Computed values

Si(111), with one H on each top Si atom, etch step (*Si)Si(OH)3 + HCl(g) → *SiH + SiCl(OH)3(g) (HCl breaking the last Si-Si back bond), 1.15 nm² cell / transition-state theory on HSE06-D3(BJ)//r2SCAN+rVV10 with a ωB97M-V cluster correction (remark: r2SCAN+rVV10 missed its lab check on barriers) / base-10 logarithm of the reaction rate in s⁻¹ per unoccupied site, starting from the gaseous reactant at 1 Torr and 25 °C -17.8 / base-10 logarithm of the reaction rate in s⁻¹ per unoccupied site, starting from the gaseous reactant at 1 Torr and 250 °C -9.4 / base-10 logarithm of the reaction rate in s⁻¹ per unoccupied site, starting from the gaseous reactant at 1 Torr and 600 °C -4.9 / log10 of the rate constant in s⁻¹ for passage from the adsorbed state through the TS at 25 °C -13.3 / log10 of the rate constant in s⁻¹ for passage from the adsorbed state through the TS at 250 °C -2.8 / log10 of the rate constant in s⁻¹ for passage from the adsorbed state through the TS at 600 °C 2.8
α-cristobalite SiO2(101) with 4.9 single silanols per nm², reaction O-Hf(C5H5)(NMe2)2* + HCOOH → O-Hf(C5H5)(NMe2)(O2CH)* + HNMe2 (co-reactant's ligand exchange; following O-H* + HfCp(NMe2)3 → O-Hf(C5H5)(NMe2)2* + HNMe2; the grafted Hf is bonded to one O of the surface), 1.63 nm² cell / transition-state theory on RPBE//r2SCAN+rVV10 (remark: r2SCAN+rVV10 missed its lab check on barriers) / log₁₀ of the rate of crossing the barrier from the gas, per free site, in s⁻¹, at p = 1 Torr and T = 100 °C -3.6 / log₁₀ of the rate of crossing the barrier from the gas, per free site, in s⁻¹, at p = 1 Torr and T = 200 °C -2.6 / log₁₀ of the rate of crossing the barrier from the gas, per free site, in s⁻¹, at p = 1 Torr and T = 300 °C -2.0 / log₁₀ of the rate of crossing the barrier from the gas, per free site, in s⁻¹, at p = 1 Torr and T = 400 °C -1.5